Calculated properties

Ti3SrO7 (P2_1/m) | DFT-r2SCAN | mean Sr–neighbor distance (5 nearest neighbors): 2.519 angstrom
Sr2WO5 (C2) | DFT-r2SCAN | mean Sr–neighbor distance (5 nearest neighbors): 2.490 angstrom